DFT results

rev-vdW-DF2 run on dissociation of SiHOC(CH₃)(CHC(CH₃)(O))* into SiOC(CH₃)(CHC(CH₃)(O))* and H* on Si-terminated RhSi(011) (MnP structure, b < a < c setting) (remark: this method missed its lab check) finished: activation barrier from the adsorbed reactant = 0.82 eV
r2SCAN meta-GGA run on Cu substituting for Co at the Σ5 (310)[001] symmetric tilt grain boundary in fluorite CoSi2, substituting for Co 0.2 Å from the boundary plane, one solute atom per 0.89 nm² (remark: not checked against measurements) finished: segregation energy from a substitutional site in bulk CoSi2 (negative if bound) = -0.77 eV
r2SCAN+rVV10 run on bare rutile TiO2(110), reaction Ti(OCH3)* + CH3OH(g) → Ti(OCH3)2* + H* (on O) at a top Ti atom (originally bonded to 5 O), 1.15 nm² cell (remark: not checked against measurements; a state may be metastable; sensitive to the slab's thickness) finished: reaction energy of the ligand's uptake = -0.19 eV
r2SCAN+rVV10//rev-vdW-DF2 run on the reaction Ti(NH2)CpCl2* → Ti(HCl)Cp(NH)Cl* on N/Ti-terminated TiN(100) (remark: the same calculation in rev-vdW-DF2 missed its lab check; no saddle, and the path may rise further; the top lies below the separated reactants or products) finished: energy of the proposed path's top above the adsorbed reactant = 2.50 eV
TASK run on Si dangling bond (backed by two N and one O) with P in place of the Si near the interface of Si4O5N2 on Si(001), 4.1 Å deep in a-Si₄O₅N₂, measured from interface 1 (remark: one site in one model; one charge is only metastable; includes a wider rearrangement of the stack; the same calculation in HSE06 missed its lab check) finished: transition level above valence band of Si (0/-1) = 2.05 eV
r2SCAN ΔSCF on r2SCAN+rVV10 geometries run on pristine (001) facet of m-HfO₂, surface O atom (bonded to H and 2 Hf; 0.2 Å above the adsorbate-free surface's top heavy atom) beside reacted H2O (split into OH (on Hf) and H (on O)), θ = 0.95 nm⁻² (remark: its lab check passed, but had no case like this; the surface is metastable, as it has a lower form; other products may be lower) finished: core-level O 1s binding energy (from the vacuum level of the adsorbate-free surface, calibrated to one measured line) = 537.75 eV, core-level O 1s binding-energy shift (relative to the substrate's own line) = 1.70 eV, initial-state part of the O 1s shift (relative to the substrate's own line) = 0.51 eV, final-state (screening) part of the O 1s shift (relative to the substrate's own line) = 1.19 eV
r2SCAN+rVV10 run on P42/nmc-phase HfO₂ whose cation sites are 9.38% Cd and whose O sites are 4.69% vacant, the vacancies compensating the dopant, cell and ions relaxed to zero stress, single Hf₂₉Cd₃O₆₁ SQS cell (remark: the tetragonal cell is distorted, and is tetragonal only on average) finished: effective coordination number of Cd = 5.6, mean bond length of Cd = 2.282 Å, effective coordination number of Hf = 6.6, mean bond length of Hf = 2.131 Å, effective coordination number of O = 3.4, mean bond length of O = 2.140 Å
PBEsol on r2SCAN geometries run on indium mononitride (InN) (P6₃mc, No. 186), substitutional Ti solute on the In site at the (0001) deformation fault (I2), charge state +1 (remark: not checked against measurements) finished: segregation energy (on the site nearest the fault plane, negative if bound, from the side of the polar fault on which the guest's energy is lower) = 0.141 eV, segregation energy (on the lowest site near the fault, negative if bound, from the side of the polar fault on which the guest's energy is lower) = 0.008 eV
r2SCAN+rVV10 run on Mn_3/ML-WS₂ (ML = monolayer), adsorbed without reacting with the surface (remark: this method missed its lab check; its magnetic state differs between methods) finished: energy of the heaped or upright form less the flat-lying form = 0.64 eV
RPBE//r2SCAN+rVV10 run on surface site with coordination number 5 on α-AlF₃(011̄2), reaction Al* + F* + CH4(g) → Al(CH3)* + HF(g) at a top Al atom (originally bonded to 5 F), A = 1.92 nm² per surface cell (remark: not checked against measurements; a state may be metastable) finished: reaction energy of the ligand's uptake = 2.83 eV
rev-vdW-DF2 run on loss of one F atom from adsorbed AlHF₂ to the surface, forming AlHF* and F*, on Al-terminated RuAl(100) finished: Al-F distance in the transition state (breaking bond) = 3.39 Å, magnitude of the transition state's imaginary frequency (rigid slab) = 93 cm-1, net Bader charge on the adsorbate in the transition state = -1.87 e, zero-point correction to the forward barrier = -0.02 eV
LAK on r2SCAN geometries run on a-InGaZnO₄ at a low density of 5.53 g/cm³, Ga atom (neighbours O at 1.84, 1.85 and 1.86 Å; nearest metal Zn at 3.15 Å; 1.89 Å from the defect) with the most spin in its sphere at an O vacancy (charge +1; the missing O was bonded to 2 In and 1 Ga; nearest metals Ga at 1.9 Å, In at 1.9 Å, In at 2.5 Å, Zn at 3.2 Å and In at 3.5 Å) (remark: a learned potential made the glass; this form is never the stable one in HSE06) finished: net s spin on the atom (in its PAW sphere) = 0.053 electrons, net p spin on the atom (in its PAW sphere) = 0.066 electrons, net d spin on the atom (in its PAW sphere) = 0.014 electrons
r2SCAN+rVV10//rev-vdW-DF2 run on SiH₂I₂ adsorbed on CoSi(100) exposing both Co and Si atoms (remark: the same calculation in rev-vdW-DF2 missed its lab check on binding energies; an adsorbate has partly split; some starts fell apart, so it may be short-lived; the slab's lower magnetic state isn't used) finished: harmonic free energy of adsorption at 10 Pa (200 °C) = -1.44 eV, harmonic free energy of adsorption at 10 Pa (300 °C) = -1.17 eV, harmonic free energy of adsorption at 10 Pa (400 °C) = -0.91 eV
rev-vdW-DF2 on r2SCAN+rVV10 geometries run on non-crystalline Al₂O₃, reaction Al-O + NH3 → Al-NH2 + H-O of one molecule with one Al-O bond, one representative bond of length 1.91 Å between the attacked Al (bound to 5 O) and the departing O (bound to 4 Al, at 91°, 92° and 156° to the bond) (remark: barely checked against measurements; a learned potential made the glass; other bonds change too; probably about 0.2 eV too low, to judge by coupled cluster on molecules; the search is unsure in glasses with a metal; the attacked bond doesn't fully break) finished: transition-state energy (relative to the free gas and the empty glass) = 2.64 eV
DFT (PBEsol) run on perovskite SrTiO₃ with 1 Ti replaced by Hf in a supercell of 4 formula units, (001)-oriented film under -2% biaxial strain, space group P4, pseudocubic setting with a ≤ b (remark: the same calculation in PBEsol on the r2SCAN+rVV10 structure missed its lab check; for one orientation of the dopants) finished: optical permittivity along a = 5.68, optical permittivity along b = 5.68, optical permittivity along c = 5.39
r2SCAN+rVV10 run on Ir(111)-(2×2)-O (θ = 1/4, fcc sites), surface Ir atom (bonded to 9 Ir, and to C of the adsorbate; 1.1 Å below the adsorbate-free surface's top heavy atom) beside reacted COS (split into CO (on Ir) and S (on Ir)), θ = 0.98 nm⁻² (remark: other products may be lower) finished: shortest bond length Ir-Ir = 2.70 Å, longest bond length Ir-Ir = 2.84 Å, bond length Ir-C (to the adsorbate) = 1.84 Å